First-principles data

Compound & Space group & Functional & Result \\
\hline
CaLa7Ta7SeO32 & P1 & r²SCANh & ρ 7.44 g/cm³; ΔE vs. competing phases 45 meV/atom \\
GaAlAs2 & P41212 & r²SCAN+rVV10 & E$_f$ -0.43 eV atom⁻¹ \\